V2MoB4 [Immm], (100) surface, 4.5 Å film by DFT (PBEsol) -> density of states within about 0.2 eV of the Fermi level 0.348 states/eV per atom